Computed values

At the r2SCAN level, AgZnAl in Imm2 shows a reflectance at 450 nm of 71 %, a reflectance at 550 nm of 76 %, a reflectance at 633 nm of 77 % and a reflectance at 650 nm of 77 %. At the r2SCAN level, Ti₅Rh₆Au in Immm shows a reflectance at 450 nm of 55 %, a reflectance at 550 nm of 52 %, a reflectance at 633 nm of 52 % and a reflectance at 650 nm of 53 %.